Calculations on the reaction Mo(PhEt)2 → C16H19Mo* + H* (by C-H scission; Mo(PhEt)2 = bis(ethylbenzene)molybdenum) at a full inhibitor layer of butanethiol (bound by BuSH → C4H9S* + ½ H2; 6.1 per nm²), less one molecule per cell, on bare W(110) (1.48 nm² cell, gas at 10 Pa) with transition-state theory on rev-vdW-DF2//r2SCAN+rVV10 (remark: not checked against measurements; a structure isn't fully relaxed; an unconfirmed saddle; the reference layer relaxed to a lower form; with estimated vibrations) yield a log10 γ (γ = reaction probability per collision) at 250 °C of -17.3.
With transition-state theory on rev-vdW-DF2//r2SCAN+rVV10, we obtain for the reaction N-H* + HfCl4 → N-HfCl3* + HCl at a full inhibitor layer of octylphosphonic acid (bound by OctPO3H2 + NH2* → PC8H18O3* + NH3; 4.3 per nm²), less one molecule per cell, on amorphous Si3N4 with 4.3×10¹⁴ cm⁻² NH2 and 4.3×10¹⁴ cm⁻² NH (supercell area 1.16 nm², p_gas = 10 Pa) (remark: not checked against measurements; its edge-sharing tetrahedra may be unusually reactive; one patch of a glass that a learned potential made; the reference layer relaxed to a lower form; the slab has a lower form; with estimated vibrations) a lg(k/s⁻¹) for the reaction starting from the adsorbed state, 250 °C of -4.7.
With optB88-vdW//r2SCAN+rVV10, we obtain for the reaction O-H* + Ru(tmm)(CO)3 → O-Ru(CO)3(tmm·H)* (Ru(tmm)(CO)3 = tricarbonyl(trimethylenemethane)ruthenium) at a full inhibitor layer of butylphosphonic acid (bound by BuPO3H2 → PC4H10O3* + H*; 2.8 per nm²) on wurtzite CoO(0001) with 5.7 bridging OH per nm² (a model of cobalt's native oxide) (1.40 nm² cell) (remark: not checked against measurements; a product has no bond to the surface, and might desorb; a surface atom is drawn up, over an unknown barrier; other bonds change too; this method nearly closes the oxide's gap) a reaction energy to the adsorbed products, relative to the separated reactants of -0.80 eV.
With r2SCAN+rVV10, we obtain for the reaction [C6H5FN]* + Ru(tmm)(CO)3 → [C6H5FN]Ru(tmm)(CO)2* + CO (Ru(tmm)(CO)3 = tricarbonyl(trimethylenemethane)ruthenium) at a full inhibitor layer of FC6H4NH2 (bound by FC6H4NH2 → C6H5NF* + ½ H2; 2.5 per nm²) on bare ruthenium(0001) (1.57 nm² of surface per supercell) (remark: an unconfirmed saddle) an atoms-in-molecules (AIM) charge of the reacting N atom at the transition state of -1.14 e, an atoms-in-molecules (AIM) charge of the reacting Ru atom at the transition state of 0.86 e and an atoms-in-molecules (AIM) charge of the reacting C atom at the transition state of 1.09 e.
With optB88-vdW//r2SCAN+rVV10, we obtain for the reaction Ru(tmm)(CO)3 → C7H5O3Ru* + H* (by C-H scission; Ru(tmm)(CO)3 = tricarbonyl(trimethylenemethane)ruthenium) on bare copper(111) (0.88 nm² of surface per supercell) (remark: r2SCAN+rVV10 missed its lab check on barriers; a lower, reacted state exists) a ΔE‡ (from the adsorbed state) of 0.84 eV.
Calculations on the reaction [C5H7O2]* + MoCl5 → Cl* + [C5H7O2]MoCl4* at a full inhibitor layer of acetylacetone (enol) (bound by Hacac + OH* → C5H7O2* + H2O; 2.5 per nm²) on model ruthenium native oxide, disordered RuO2 on Ru(0001), OH density 3.8 per nm² (supercell area 1.57 nm², p_gas = 10 Pa) with transition-state theory on rev-vdW-DF2//r2SCAN+rVV10 (remark: not checked against measurements; from a constrained structure, not a true saddle; its electronic state is in doubt; one patch of a glass that a learned potential made; the product can fall back, so it assumes a further step that takes 1 s; the top may be a constrained point on the way into the layer; with estimated vibrations) yield a log10(r_net / s⁻¹) per site at 250 °C, competing reactions neglected of -20.4, a log10(r_net / s⁻¹) per site at 400 °C, competing reactions neglected of -18.9 and a log10(r_net / s⁻¹) per site at 550 °C, competing reactions neglected of -18.1.
With transition-state theory on rev-vdW-DF2//r2SCAN+rVV10, we obtain for H2O adsorbed on a full inhibitor layer of 3-hexyne (bound by hexyne + H* → C6H11*; 2.7 per nm²) on a-WO3 surface (4.1 OH nm⁻²) representing the native oxide of tungsten (supercell area 1.46 nm², p_gas = 10 Pa) (remark: r2SCAN+rVV10 missed its lab check on layers' densities and losses; one patch of a glass that a learned potential made) a log10 of the fractional coverage of physisorbed or chemisorbed intact molecules in equilibrium with the gas at 250 °C, not counting reactions of -8.0.
With rev-vdW-DF2//r2SCAN+rVV10, we obtain for the reaction MoCl5 → MoCl4* + Cl* at a full inhibitor layer of octylphosphonic acid (bound by OctPO3H2 → OctPO3H2*; 4.5 per nm²) on amorphous Al2O3 with 7.2 OH per nm² (1.11 nm² cell) (remark: not checked against measurements; from a constrained structure, not a true saddle; one patch of a glass that a learned potential made; the reference layer relaxed to a lower form; the slab has a lower form) a saddle-point energy relative to the isolated reactants of 4.62 eV, a ΔE‡ (from the adsorbed state) of 5.10 eV and an inhibitor-induced shift in transition-state energy (inhibited minus uninhibited surface, each at its best site) of 6.03 eV.
Calculations on trimethylindium adsorbed on a full inhibitor layer of (dimethylamino)trimethylsilane (bound by SiMe3(NMe2) + H* → SiC3H9* + C2H7N; 2.5 per nm²), less one molecule per cell, on amorphous HfO2 with 6.7 OH/nm² (1.19 nm² of surface per supercell) with r2SCAN+rVV10 (remark: not checked against measurements; one patch of a glass that a learned potential made) yield a ΔE_ads for the molecularly adsorbed state (negative = stable) of -1.25 eV.
Calculations on the reaction MoCl5 → MoCl4* + Cl* at a full inhibitor layer of benzenethiol (bound by PhSH → C6H5S* + ½ H2; 2.0 per nm²), less one molecule per cell, on bare molybdenum(110) (supercell area 1.54 nm², p_gas = 10 Pa) with transition-state theory on optB88-vdW//r2SCAN+rVV10 (remark: not checked against measurements; its electronic state is in doubt; the product can fall back, so it assumes a further step that takes 1 s; with estimated vibrations) yield a log10(r_net / s⁻¹) per site at 250 °C, competing reactions neglected of 1.0, a log10(r_net / s⁻¹) per site at 400 °C, competing reactions neglected of 0.8 and a log10(r_net / s⁻¹) per site at 550 °C, competing reactions neglected of 0.7.
Calculations on the reaction O-H* + NiCp2 → O-Ni(C5H5)* + CpH (NiCp2 = bis(cyclopentadienyl)nickel) at a full inhibitor layer of (dimethylamino)trimethylsilane (bound by SiMe3(NMe2) + H* → SiC3H9* + C2H7N; 2.8 per nm²), less one molecule per cell, on amorphous SiO2 with 4.1 OH/nm² (supercell area 1.45 nm², p_gas = 10 Pa) with transition-state theory on r2SCAN+rVV10 (remark: not checked against measurements; one patch of a glass that a learned potential made; the slab has a lower form; with estimated vibrations) yield a log10(r_net / s⁻¹) per site at 150 °C, competing reactions neglected of -6.9, a log10(r_net / s⁻¹) per site at 250 °C, competing reactions neglected of -5.7 and a log10(r_net / s⁻¹) per site at 350 °C, competing reactions neglected of -4.8.
Calculations on Mo(CO)6 adsorbed on a full inhibitor layer of 3-hexyne (bound by hexyne → C6H9* + ½ H2; 2.8 per nm²), less one molecule per cell, on clean TiN(100) surface (supercell area 1.78 nm², p_gas = 10 Pa) with transition-state theory on optB88-vdW//r2SCAN+rVV10 (remark: not checked against measurements; with estimated vibrations) yield a log10 of the fractional coverage of physisorbed or chemisorbed intact molecules in equilibrium with the gas at 250 °C, not counting reactions of -6.6.
Calculations on the reaction MoCl5 → MoCl4* + Cl* at a full inhibitor layer of aniline (bound by aniline + OH* → C6H6N* + H2O; 3.3 per nm²) on hydroxylated (0001) surface of hexagonal La2O3 with 10.0 OH groups per nm² (1.20 nm² of surface per supercell) with rev-vdW-DF2//r2SCAN+rVV10 (remark: not checked against measurements; a higher saddle may lie on the way; an unconfirmed saddle; other bonds change too; the adsorbed precursor is ionized, so this holds only at about one per cell; the inhibitors move aside, over an unknown barrier; the slab has a lower form; the surface has many forms, and lower ones may exist) yield a ΔE‡ (from the adsorbed state) of 0.89 eV.
With rev-vdW-DF2//r2SCAN+rVV10, we obtain for the reaction HfCl4 → HfCl3* + Cl* at a full inhibitor layer of butylphosphonic acid (bound by BuPO3H2 → PC4H10O3* + ½ H2; 4.8 per nm²) on bare Pt(111) (1.67 nm² cell) (remark: not checked against measurements; from a constrained structure, not a true saddle; the inhibitors move aside, over an unknown barrier) a saddle-point energy relative to the isolated reactants of 1.72 eV, a ΔE‡ (from the adsorbed state) of 2.44 eV and an inhibitor-induced shift in transition-state energy (inhibited minus uninhibited surface, each at its best site) of 2.92 eV.
With HSE06-D3(BJ)//r2SCAN+rVV10, we obtain for the reaction O-H* + HfCp(NMe2)3 → O-Hf(NMe2)3* + CpH (HfCp(NMe2)3 = (cyclopentadienyl)tris(dimethylamido)hafnium) on OH-terminated 4H-SiC(0001) (one OH per surface Si atom) (0.98 nm² of surface per supercell) (remark: r2SCAN+rVV10 missed its lab check on barriers; on the hexagonally stacked one of this polytype's two terraces; the saddle may be that of another motion) a ΔE‡ (from the adsorbed state) of 2.10 eV and a saddle-point energy relative to the isolated reactants of 1.30 eV.
With rev-vdW-DF2//r2SCAN+rVV10, we obtain for the reaction Hf(MeCp)2Me2 → Hf(MeCp)2Me* + Me* (Hf(MeCp)2Me2 = dimethylbis(methylcyclopentadienyl)hafnium) on native oxide of molybdenum, modeled as amorphous MoO3 with 4.1 OH per nm² (1.46 nm² of surface per supercell) (remark: not checked against measurements; one patch of a glass that a learned potential made) a reaction energy to the adsorbed products, relative to the separated reactants of -1.60 eV.
Calculations on the reaction Ru(C5H5)(CO)2* + H2 → RuH(C5H5)(CO)2* + H* (with that H on an atom that held the fragment) on a-TiO2 (4.1 OH nm⁻²) holding the O-Ru(C5H5)(CO)2* left by the reaction of dicarbonyl(cyclopentadienyl)ethylruthenium with O-H*, which releases C2H6 (supercell area 1.46 nm², p_gas = 10 Pa) with transition-state theory on rev-vdW-DF2//r2SCAN+rVV10 (remark: not checked against measurements; one patch of a glass that a learned potential made) yield an Arrhenius activation energy of the surface reaction starting from the adsorbed state at 250 °C of 1.28 eV, a lg(k/s⁻¹) for the reaction starting from the adsorbed state, 250 °C of -0.6 and a log10 of the forward rate per site in s⁻¹ at 250 °C, ignoring the reverse reaction of -8.7.
With transition-state theory on optB88-vdW//r2SCAN+rVV10, we obtain for Si3H8 adsorbed on Si0.5Ge0.5(100)-(2×1) slab with one H adsorbed on each atom of the surface dimers (1.22 nm² of surface per supercell) (remark: not checked against measurements; one random arrangement of the alloy) a log10[k_des,mol (s⁻¹)] at 150 °C of 11.1, a log10[k_des,mol (s⁻¹)] at 250 °C of 12.3 and a log10[k_des,mol (s⁻¹)] at 350 °C of 13.0.